We ran r²SCAN on cleavage through a sheet of P on N sites in the (100) plane of TiN (Fm-3m) (2.79 P per nm² or 1 per 4 primitive cells of the plane, neutral cell, cut between atomic planes 2.12 Å apart, with Ti and N outermost on both sides) and found that its traction (at a rigid opening of 2.2 Å) is 2.40 GPa.
We ran r²SCAN on (10-10) cleavage with B replacing N atoms at the fracture plane in hexagonal TaN (tantalum mononitride) (#187) (WC prototype, B coverage 2.95 nm⁻², i.e. 1 B per 4 primitive in-plane cells, charge-neutral supercell, cut through an interplanar gap of 1.70 Å, one face N-terminated and the other Ta-terminated) (remark: r2SCAN probably overstates the clean faces' magnetism; the guest affects this cut only indirectly) and found that its traction (at a rigid opening of 0.25 Å) is 41.5 GPa, its traction (at a rigid opening of 0.45 Å) is 51.4 GPa, its traction (at a rigid opening of 0.52 Å) is 52.0 GPa, its traction (at a rigid opening of 0.65 Å) is 50.7 GPa, its traction (at a rigid opening of 0.9 Å) is 43.0 GPa and its traction (at a rigid opening of 1.4 Å) is 15.5 GPa.
We ran r²SCAN on cleavage through a sheet of interstitial H in the (0001) plane of Ru (P63/mmc) (7.9 H per nm² or 1 per 2 primitive cells of the plane, neutral cell, cut between atomic planes 2.13 Å apart) and found that its traction (at a rigid opening of 2.2 Å) is 4.81 GPa.
When cleavage through a sheet of Te on Ir sites in the (111) plane of Ir (Fm-3m) (3.91 Te per nm² or 1 per 4 primitive cells of the plane, neutral cell, cut between atomic planes 2.22 Å apart) is calculated with r²SCAN, the traction (at a rigid opening of 0.25 Å) is 26.5 GPa, the traction (at a rigid opening of 0.45 Å) is 30.3 GPa, the traction (at a rigid opening of 0.65 Å) is 27.7 GPa, the traction (at a rigid opening of 0.9 Å) is 21.9 GPa, the traction (at a rigid opening of 1.4 Å) is 11.2 GPa and the traction (at a rigid opening of 2.2 Å) is 3.42 GPa.